Computed values

A metal with a share of the trapped electrons at an O vacancy holding one H (charge -1; with two electrons trapped on metals) in a-InGaZnO4 (cooling rate 3 K/ps) was studied in r2SCAN (remark: such values missed their lab check; a learned potential made the glass; most sites may ionize in a larger cell; most sites are probably less stable than at charge +1), where its ⁶⁷Zn QCC magnitude (C_Q), avg. of 9 sites where the metal is Zn equals 21.0 MHz, its lowest absolute value of C_Q(⁶⁷Zn) across 9 Zn-occupied sites equals 13.3 MHz, its 9-site maximum of the magnitude of C_Q = eQV_zz/h for Zn-67 where the atom in question is Zn equals 29.3 MHz and its spread (1 s.d.) in the absolute value of the nuclear quadrupole coupling constant C_Q of ⁶⁷Zn among 9 sites where the atom is zinc equals 4.9 MHz.

Within HSE06 on r²SCAN geometries, a metal with a share of the trapped electrons at interstitial H (charge -1; with two electrons trapped on metals) in amorphous indium zinc oxide with an atomic In:Zn ratio of 1:1 (remark: such values missed their lab check; a learned potential made the glass; most sites may ionize in a larger cell; most sites include a lasting rearrangement of the glass; most sites are probably less stable than at charge +1) is found to have a ⁶⁷Zn QCC magnitude (C_Q), avg. of 13 sites where the metal is Zn of 17.2 MHz, a lowest absolute value of C_Q(⁶⁷Zn) across 13 Zn-occupied sites of 9.9 MHz, a 13-site maximum of the magnitude of C_Q = eQV_zz/h for Zn-67 where the atom in question is Zn of 29.6 MHz and a spread (1 s.d.) in the absolute value of the nuclear quadrupole coupling constant C_Q of ⁶⁷Zn among 13 sites where the atom is zinc of 6.2 MHz.